Computed values

crystal; functional; formation energy relative to the binaries [meV atom⁻¹]
4 µm of 3C-SiC, doped to 6e16 cm⁻³; DFT (PBEsol); 0.0
In2AsP system; DFT (PBEsol); 5.9
1 µm of GaAs, doped to 2e15 cm⁻³; DFT (PBEsol); 0.0
16 µm of 3C-C, doped to 4e15 cm⁻³; DFT (PBEsol); 0.0